Simulation summary

formula & space group & case & theory & remark & result \\
\hline
interstitial O in amorphous InGaZnO4 (cooled at 270 K/ps) & - & at a site where it rests at charge 0 as a peroxide ion, with O bonded to Zn at 2.01 Å, Zn at 2.05 Å, In at 2.34 Å, and O bonded to Zn at 2.06 Å, Ga at 2.14 Å, Fermi level at the conduction band minimum, against ½O2 & HSE06 (relaxed in HSE06) & a learned potential made the glass; not checked against measurements, and a related check on crystals missed; one site in one model & formation energy in charge state -2 -1.24 eV \\
CHOH* → CH* + OH* on the Al/Cu-terminated η2-CuAl(001) surface, indexed with b < c < a & - & - & harmonic transition-state theory on RPBE//rev-vdW-DF2 & - & log10 of the rate constant of the forward reaction in s⁻¹ at 200 °C 11.2; log10 of the rate constant of the forward reaction in s⁻¹ at 300 °C 11.6; log10 of the rate constant of the forward reaction in s⁻¹ at 400 °C 11.9; log10 of the reverse rate constant in s⁻¹ at 300 °C, per site at unit coverages -1.8 \\
monoclinic O₂Zr & - & oxygen interstitial neighboring tantalum substituting for zirconium, charge 0, spin 1/2, about C1 symmetry, nucleus: O with 1 O at 2.03 Å and 3 Zr at 2.10 to 2.21 Å, 2.03 Å from the atom with the most spin & HSE06 & this charge is never the stable one & ¹⁷O isotropic hyperfine coupling constant -52.1 MHz; ¹⁷O dipolar hyperfine coupling T (A∥ = a_iso + 2T) -67.4 MHz; ¹⁷O quadrupole coupling constant -4.28 MHz; quadrupolar asymmetry parameter ηQ 0.33; spin-up minus spin-down electron count in the atom's Voronoi cell 0.401 electrons; l = 0 projected spin population in the atom's PAW sphere 0.009 electrons \\
thermal ALD of Ru on Ru(0001) with an Ru(hfac)2(CO)₂ half-cycle followed by a HCOOH half-cycle & - & doses: 10 Pa for 2 s then 100 Pa for 10 s, with 5 s purges, hfac: hexafluoroacetylacetonate & a mean-field microkinetic model on optB88-vdW//rev-vdW-DF2 (worse than guessing on published processes) & this model missed its lab check; the model has no sink for the precursor's carbon, so any that stays limits growth & T_min of the ALD window (scan range 50–400 °C) 350 °C \\
diamond (C) & - & carbon interstitial, net spin 1 μB at charge -1 and 0 μB at charge -2, in a metastable form at charge -2 & DD-r2SCAN & one charge would lose its carrier to a band & total mass-weighted distortion ΔQ (-1/-2) 0.22 amu^½ Å; largest atomic displacement between the -1 and -2 charge states 0.02 Å \\
β-Ga2O3 & C2/m & N on O's site next to a vacancy of Ga, on the Ga site with 4 O neighbours at a mean 1.84 Å and the O site with 3 Ga neighbours at a mean 1.87 Å, net spin 0 μB at charge -2 and 1 μB at charge -3 & DD-r2SCAN & one charge is never the lowest (negative U); a lower electronic state was found; the pair isn't bound at some charges; the host also self-traps holes; such values missed their lab check & vertical emission energy for radiative hole capture at charge state -3 1.14 eV \\
monoclinic HfO₂ & - & niobium substituting for hafnium neighboring fluorine substituting for oxygen, charge 0, spin 1, on the O site with 3 Hf at a mean 2.08 Å, about C1 symmetry, nucleus: Hf with 7 O at 2.05 to 2.26 Å, 3.35 Å from the atom with the most spin & HSE06 & hardly checked against measurements for such a metal; the isotropic part lacks core polarization & ¹⁷⁷Hf principal hyperfine coupling constant (smallest in magnitude) 6.85 MHz; principal component of A(¹⁷⁷Hf) with the second-largest magnitude 7.36 MHz; principal component of A(¹⁷⁷Hf) with the largest absolute value 7.50 MHz \\
wurtzite GaN & P63mc & Ca on Ga's site next to a vacancy of Ga, net spin 0 μB at charge 0 and 1 μB at charge -1 & HSE06 & - & acceptor ionization energy (0/-1) 1.73 eV; (0/-1) charge transition level below the CBM 1.48 eV \\
CuAu-I ordered In₀.₅Ga₀.₅As & P-4m2 & iron substituting for gallium, an ordered alloy, in its lowest form at each charge & r2SCAN & not checked against measurements & lowest eigenvalue of the elastic dipole tensor in charge state -1, with the Fermi level at the VBM (positive for lattice expansion) -1.1 eV; elastic dipole tensor, middle principal component, q = -1, EF at VBM, positive if the defect expands the lattice -1.1 eV; elastic dipole tensor, max. principal value (q = -1, EF at VBM, > 0 for expansion) -0.2 eV \\
a Ga dangling bond (backed by three N) near the interface of Si3N4 on the polar faces of GaN & - & 0.6 Å into the GaN from interface 1, the Ga face, (0001), of GaN against Si3N4, total charge 0, reaction: Ga-H + HF → Ga-F + H2 & r2SCAN & one path at one site in one model; not checked against measurements & asymptotic reaction energy (separated reactants to separated products) -1.10 eV \\
4H-SiC (space group P6₃mc) in which Cd replaces 2.78% of the Si atoms (1.3×10²¹ cm⁻³) & - & periodic array of neutral dopants, site beside 4 C (hexagonal), at the undoped r2SCAN lattice, site symmetry 3m, no spin-orbit coupling & LAK on r2SCAN geometries & not checked against measurements; another form is close in energy, and other methods may prefer it; the valence band edge is ill-defined & theoretical average energy above Ev of the dopant-induced gap band in the majority-spin channel 0.15 eV; theoretical minimum energy E_min of the impurity-derived majority-spin gap states (vs. VBM) -0.02 eV; theoretical in-gap IB maximum, E_max − Ev (majority spin) 0.40 eV; fractional occupation of the majority-spin impurity band in the band gap 100 %; fraction of the majority-spin in-gap impurity band localized on Cd 16 %; contribution from the neighbours of Cd to the impurity band in the band gap (majority spin) 37 % \\
zinc-blende SiGe & F-43m & P on Ge's site next to interstitial O, an ordered alloy, charge -1, C2v symmetry, local vibrational mode: the 2nd highest of 8 & HSE06 at r2SCAN's lattice & - & harmonic vibrational frequency (64-site supercell, single k-point) 584 cm^-1 \\
hydroxylated wurtzite ZnO(0001), with 5.6 bridging OH per nm² & - & surface O atom (bonded to H and Zn; accepting an H bond from O; 0.7 Å above the adsorbate-free surface's top heavy atom) beside intact adsorbed H2S, coverage 0.92 per nm² & r2SCAN+rVV10 & the slab has an unscreened polarization field; at best metastable, as a reacted form is lower; a bond of the surface opens & internuclear distance of the oxygen-hydrogen bond 0.96 Å; internuclear distance of the oxygen-zinc bond 1.92 Å; H···acceptor distance of the hydrogen bond accepted from O 1.84 Å \\
InP & - & phosphorus vacancy neighboring nitrogen substituting for phosphorus, charge +1, atom: N with 4 In at 2.18 to 2.28 Å, part of the defect & r2SCAN & - & N Bader charge q (ground state) -1.26 e \\
bare Mo(110) & - & band of the antisymmetric deformation of CH3 bonded to C (2 modes per cell) at the reacting site after the step EtSH → SEt* + H* (EtSH dissociates at a bond to H), 1.1 nm² cell & r2SCAN+rVV10 & not checked against measurements; the product may have lower forms & IR intensity per cell with the field normal to the surface 3.3 km/mol \\
amorphous indium gallium oxide with an atomic In:Ga ratio of 1:1 & - & O atom (bonded to 1 In and 2 Ga; 3.63 Å from the defect) at interstitial H (charge -1; as H on metal; nearest metals Ga at 1.5 Å, Ga at 1.7 Å, Ga at 2.9 Å, In at 3.0 Å and In at 3.3 Å) & r2SCAN & such values missed their lab check; a learned potential made the glass; usually not the lowest form at this charge & electric quadrupole coupling constant C_Q of the O-17 nucleus 4.22 MHz; ηQ 0.48 \\
amorphous Si3N4 with 4.3 NH2 and 4.3 NH per nm² & - & etch step (*N)2Si(OH)2 + H2O(g) → (*N)Si(OH)3 + *NH (H2O breaking the Si-N back bond, with a neighbouring group of the surface as the proton's relay; once the site has reacted with 1 H2O), at the Si that starts bonded to O at 1.65, O at 1.66, N at 1.74 and N at 1.74 Å, whose 1.74 Å bond breaks, 1.16 nm² cell & r2SCAN+rVV10 & its edge-sharing tetrahedra may be unusually reactive; one patch of a glass that a learned potential made; one site of one small amorphous model; the surface is metastable, as it has a lower form & length of the newly formed Si–O bond in the product 1.63 Å; shorter of the two new N-H bond lengths in the product 1.01 Å; length of the longer of the two newly formed N-H bonds in the product 1.02 Å \\
surface reaction TaI₂_ad → TaI_ad + I_ad on Al-terminated Al₃Ta(110) in the presence of 9.3 coadsorbed C per nm² & - & 1.4 nm² cell & optB88-vdW//rev-vdW-DF2 & this method puts whole depositions too far uphill; the surface itself rearranges; the layer rearranges into a lower form than its reference; a pose with a barely broken bond is lower; an adsorbed state may be short-lived; the layer has a lower arrangement that the search missed; the search may have missed a lower arrangement of the layer; may include a further rebuilding of the surface & energy of reaction with all species adsorbed separately -0.63 eV \\
Si₂W & I4/mmm & zirconium substituting for silicon & r2SCAN & - & Zr Bader charge 1.42 e; atomic magnetic moment of zirconium 0 μB; Ω_rel 12.5 Å3; closest Zr-Si contact 2.67 Å; closest Zr-W contact 2.68 Å \\
wurtzite CdS (P63mc) with Cl on 1.39% of the S sites (2.8×10²⁰ cm⁻³) & - & periodic array of neutral dopants, at the undoped r2SCAN+rVV10 lattice, no spin-orbit coupling & r2SCAN & the same calculation in HSE06 missed its lab check & conductivity effective mass along c (pristine host, rigid-band model, same electron density) 0.287 m_e; m*_opt ⊥ c (undoped host, rigid bands, same n) 0.314 m_e \\
H interstitial near the interface between HfO₂ and Ga-terminated GaAs(001) & - & 2.5 Å into the GaAs from interface 2, the lower cation-terminated (001) face of GaAs against HfO2, bonded to 1 As at charge +1, bonded to 1 Ga at charge -1 & r2SCAN & one site in one model; one charge is only metastable; the same calculation in HSE06 missed its lab check & defect transition level (+1/0) above EV of GaAs 0.89 eV \\
Si–O bond cleavage in SiF₃-OSiH₃ (a cluster model of SiO₂) by H₃PO₄ in aqueous solution & - & 2 further explicit waters, etchant at 1 mol/L, associative path & ωB97M-V/C-PCM//B3LYP-D4 & this method missed its lab check; in ωB97M-V/SMD it lies below a neighboring minimum, so is no barrier from that side & ΔG‡(TS1) vs. separated reactants (Si–O formation, 25 °C) 22.9 kJ mol⁻¹; Gibbs free energy of TS3 (H transfer) relative to the separated reactants at 25 °C 21.9 kJ mol⁻¹ \\
pristine Ir(111) & - & ordered monolayer of the phosphonic acid C6H2F5O3P (R-PO(OH)2 → RPO3H* + ½ H2, R = pentafluorophenyl), 3.14 molecules per nm², 2 per cell & BEEF-vdW on rev-vdW-DF2 geometries & this kind of calculation missed its lab check; such changes were mostly too negative & work function change upon coating -0.70 eV \\
added Au atom in a-SiO₂ & - & mean over cells' lowest sites & r2SCAN+rVV10 on r2SCAN geometries & not checked against measurements; a learned potential made the glass; inside a band & (+2/+1) charge transition level above the VBM -0.64 eV \\